Task: estimate the r²SCAN+rVV10, from the optical spectrum result for MgAs2 (space group C2/m, No. 12).
Answer: ħω_p (Drude) 6.37 eV

Q: What does r²SCAN, from the optical spectrum give for Ti11O18 (space group P1) (wavelength: 633, thickness: 10)?
A: The ħω_p (Drude) is 1.09 eV.

Task: estimate the r²SCAN, from the optical spectrum result for LaThN2 (space group R-3m, No. 166).
Answer: ħω_p (Drude) 4.89 eV

Q: What does r²SCAN, from the optical spectrum give for Ta3WTe2S6 (space group Imm2, No. 44)?
A: The ħω_p (Drude) is 2.18 eV.